Calculated properties

alpha-quartz SiO2 (space group P3_221, no. 154), arsenic at the silicon position adjacent to interstitial oxygen (As(Si)–O(i)), q = 0, S = 1/2, approximately C1 symmetry; DD-PBE0 on HSE06 geometries; net unpaired spin on all arsenic atoms combined -0.02 electrons; net unpaired spin on all oxygen atoms combined 1.03 electrons; net unpaired spin on all silicon atoms combined 0.00 electrons
GaAs, fluorine at the arsenic position (FAs), q = +1, S = 1/2, approximate Cs symmetry; HSE06 (remark: this charge is never the stable one); net unpaired spin on all arsenic atoms combined 0.28 electrons; net unpaired spin on all fluorine atoms combined 0.08 electrons; net unpaired spin on all gallium atoms combined 0.64 electrons
Si, arsenic at a substitutional site adjacent to zinc at a substitutional site (AsSi–ZnSi), defect charge +1, total spin 1, approximate point group C3v; PBEsol on HSE06 geometries (remark: the ground state is unsure; probably depends on the cell's size); net unpaired spin on all arsenic atoms combined 0.01 electrons; net unpaired spin on all silicon atoms combined 1.84 electrons; net unpaired spin on all zinc atoms combined 0.15 electrons